Calculated properties

compound & symmetry & method & result \\
\hline
H$_6$MgSr$_2$ & No. 225 & r2SCANh & atomic volume 12.5 Å³/atom \\
AsCsMg & No. 198 & r2SCAN+rVV10 & formation enthalpy -0.67 eV atom⁻¹ \\
Tl2Mn2O7 & Fd-3m & r2SCAN+U fit to orders, mean field & T$_C$^MFA (total-energy mapping) 211 K \\
Li$_2$MnN & No. 191 & r2SCAN meta-GGA & magnetic moment per atom 0.00 μB per atom \\
FeKMo$_2$O$_8$ & No. 164 & HSE06 hybrid DFT & calculated energy gap 3.89 eV \\
AuBGaNb$_5$ & No. 69 & DFT (PBE) & atomic volume 16.3 Å³/atom \\
CuHgRbS$_2$ & No. 119 & r2SCAN+rVV10 & formation enthalpy -0.56 eV atom⁻¹ \\
O$_6$P$_2$Pd & No. 53 & r2SCAN meta-GGA & calculated density 3.59 g/cm3; energy above the convex hull of competing phases -44 meV/atom; cohesive energy 4.97 eV atom⁻¹ \\
Cl$_2$ORu & No. 71 & r2SCAN+rVV10 & magnetic moment per atom 0.00 μB per atom \\
Cl$_7$CuNi$_2$ & No. 13 & r2SCAN meta-GGA & calculated energy gap 0.35 eV \\
(H$_3$O)BPO$_4$(OH)·3H$_2$O & No. 1 & r2SCAN+rVV10 & magnetic moment per atom 0.00 μB per atom \\
Cr$_3$CsKS$_4$ & No. 1 & r2SCAN+rVV10 & calculated density 3.37 g/cm3; energy above the convex hull of competing phases 51 meV/atom; cohesive energy 3.88 eV atom⁻¹ \\